First-principles data

Q: What does r²SCAN+rVV10 give for the ligand transfer F* + AlCl(CH3)2 → Cl* + AlF(CH3)2, which hands Cl to a top La atom (originally bonded to 9 F; already with 1 Cl in place of as many F) on LaF3(0001) (1.33 nm² cell) (remark: other bonds change too; the saddle covers only part of the step; the saddle may be that of another motion)?
A: The interatomic Cl-La distance in the activated complex (bond made by the reaction) is 4.37 angstrom, the interatomic Al-F distance in the activated complex (bond made by the reaction) is 1.77 angstrom, the interatomic Al-Cl distance in the activated complex (bond cleaved by the reaction) is 2.27 angstrom, the F-La distance at the transition state, a bond that the reaction breaks, shorter of two is 3.20 angstrom, the F-La interatomic distance at the saddle point, longer of two bonds the reaction breaks is 4.23 angstrom and the ν_imag of the transition state (lower bound) is 44 cm⁻¹.